compound & space group & case & theory & remark & result \\
\hline
adsorbate-free Rh (111) facet & - & surface Rh atom (bonded to H and 9 Rh; level with the adsorbate-free surface's top heavy atom; one of 4 alike) beside reacted H2 (split into 2 × H (on Rh)), 1.01 nm⁻² coverage & r²SCAN+rVV10 & other products may be lower & bond length d(Rh-H) 1.84 Å; smallest bond length d(Rh–Rh) 2.64 Å; d_max(Rh–Rh) 2.75 Å \\
alpha-quartz O2Si & - & phosphorus-for-oxygen substitution (PO), net magnetization 0 μB (q = +3), 1 μB (q = +2) & DD-r²SCAN & it has rearranged away from the named sites; one charge is never the lowest (negative U); a lower electronic state was found; an unsure charge correction; one vibration describes it poorly; other motions may carry the capture; such barriers missed their lab check, and real ones can be far lower & Marcus-theory energy barrier to hole capture, initial charge +2 0.00 eV \\
amorphous InZnO_x (In/Zn = 1/1) & - & O atom (bonded to 3 In; 3.43 Å from the defect) at interstitial H (charge -1; as a hydroxyl; nearest metals In at 2.7 Å, In at 2.7 Å, In at 2.9 Å, In at 3.1 Å and Zn at 3.1 Å) & r²SCAN & not checked against measurements; a learned potential made the glass; it may ionize in a larger cell; metals trap two of the electrons, and in HSE06 such forms are almost never as stable as charge +1; includes a lasting rearrangement of the glass; without the cell's charged background, about 0.2 eV higher per unit of positive charge; with the core hole its sign may differ & initial-state O 1s binding energy relative to the average for oxygen in the defect-free film -0.29 eV; initial-state ΔBE(O 1s) vs. the same atom without the defect -0.37 eV \\
alpha-Al2O3 & R-3c, rhombohedral & aluminum–oxygen divacancy (VAl–VO), minimum-energy configuration at every charge state & HSE06 & the supercell may bias an open shell's anisotropy; not checked against measurements & thermodynamic transition level ε(+1/0) relative to the valence band maximum at a hydrostatic volumetric strain of -1.5% 1.214 eV; thermodynamic transition level ε(+1/0) relative to the valence band maximum at a hydrostatic volumetric strain of +1.5% 1.246 eV; Fermi level above EV at which the stable charge state changes between +1 and 0, with -2% biaxial strain in the (001) plane 1.110 eV; Fermi level above EV at which the stable charge state changes between +1 and 0, with +2% biaxial strain in the (001) plane 1.121 eV; CTL (+1/0) from the valence band edge at -1% strain, [100] uniaxial loading, most favourable orientation 1.194 eV; CTL (+1/0) from the valence band edge at +1% strain, [100] uniaxial loading, most favourable orientation 1.195 eV \\
bare Mo(110) & - & ordered monolayer of the phosphonic acid C6H6F9O3P (R-PO(OH)2 → RPO3H* + ½ H2, R = 1H,1H,2H,2H-perfluorohexyl), 2.86 molecules per nm², 1 per cell & rev-vdW-DF2 & this kind of calculation missed its lab check; such tilts were far too large & polar angle of the tail axis measured from the substrate normal 48 ° \\
amorphous GaZnO_x (Ga/Zn = 1/5) & - & O atom (bonded to 1 Ga and 2 Zn; 3.60 Å from the defect) at interstitial H (charge +1; as a hydroxyl; nearest metals Zn at 2.4 Å, Zn at 2.4 Å, Zn at 2.6 Å, Zn at 2.8 Å and Zn at 2.8 Å) & r²SCAN & not checked against measurements; a learned potential made the glass; includes a lasting rearrangement of the glass; without the cell's charged background, about 0.2 eV higher per unit of positive charge; with the core hole its sign may differ & initial-state O 1s binding energy relative to the average for oxygen in the defect-free film -0.35 eV; initial-state ΔBE(O 1s) vs. the same atom without the defect -0.08 eV \\
AlF3·(CH3)2NNH2 adduct preceding gas-phase protolysis to Al(CH3N(CH3)NH)F2 and HF & - & calculated as a singlet & ωB97X-D3(BJ) & - & Al–F separation for the bond that undergoes scission in the reaction 1.67 Å; Al-F Mayer bond order (bond broken by the reaction) 1.03; H–N separation for the bond that undergoes scission in the reaction 1.02 Å; H-N Mayer bond order (bond broken by the reaction) 0.97; Al–N distance (bond formed in the reaction) 1.97 Å; Al-N Mayer bond order (bond formed by the reaction) 0.66 \\
NMe3 adsorbed on hydroxylated monoclinic ZrO2(-111), with 4.5 bridging OH per nm² & - & molecularly adsorbed at 0.75 per nm² & r²SCAN+rVV10 & - & Q_Bader(adsorbate), net 0.04 e; vacuum level shift upon adsorption -0.30 eV \\
CHf & Fm-3m, cubic & copper diffusion by exchange with a vacancy, occupying the Hf lattice site, associated with a missing Hf atom & RPBE on r²SCAN geometries & not checked against measurements & solute–vacancy binding energy (positive = attractive) 2.87 eV \\
Pca2_1 ZrO2:(Gd,Ge) with 6.25% Gd and 3.12% Ge on the cation sublattice and 1.56% charge-compensating V_O on the O sublattice & - & stress-free, Zr29Gd2GeO63 SQS supercell, one configuration & r²SCAN+rVV10 & not checked against measurements & Hill-averaged bulk modulus 200 GPa; shear modulus (Voigt–Reuss–Hill average) 89 GPa \\
polar orthorhombic ZrO2 (space group 29) with a cation-site Ti fraction of 6.25% & - & (111) thin film under -2% biaxial strain, one quasirandom Zr30Ti2O64 supercell & r²SCAN+rVV10 & - & ECN of Ti 6.2; average bond length of Ti 2.017 Å; ECN of Zr 6.8; average bond length of Zr 2.130 Å; ECN of O 3.4; average bond length of O 2.120 Å \\
RuF3* dissociation to RuF2* + F* at the (0001) surface of ruthenium & - & - & harmonic transition-state theory on RPBE//rev-vdW-DF2 & - & log10 kf(200 °C) in s⁻¹ 10.0; log10 kf(300 °C) in s⁻¹ 10.6; log10 kf(400 °C) in s⁻¹ 11.0; log10 of the backward rate constant in site⁻¹ s⁻¹ at 300 °C and unit coverages 9.3 \\